Computed values

Task: estimate the DFT (r2SCAN) result for Zn10YCa (Pmmm).
Answer: volume 16.8 Å³/atom

Q: What does DFT (r2SCAN) give for RuNa4O4 (I4/m)?
A: The volume is 13.1 Å³/atom.